isolated neutral P–Ru diatomic system, spin treatment: unrestricted, state: lowest found | scalar-relativistic r²SCAN | number of unpaired electrons (nα − nβ) at r = 0.2 Å 1 | number of unpaired electrons (nα − nβ) at r = 0.25 Å 1 | number of unpaired electrons (nα − nβ) at r = 0.3 Å 1 | number of unpaired electrons (nα − nβ) at r = 0.35 Å 3 | number of unpaired electrons (nα − nβ) at r = 0.4 Å 3 | number of unpaired electrons (nα − nβ) at r = 0.45 Å 3
gaseous AlMe(OAc)⁻, singlet, anion of: (acetato)(methyl)aluminium | ωB97X-D3(BJ) | net Hirshfeld charge on the Al atom -0.16 e | Hirshfeld charge on the CH₃ ligand -0.39 e | Hirshfeld charge on the acetato ligand -0.45 e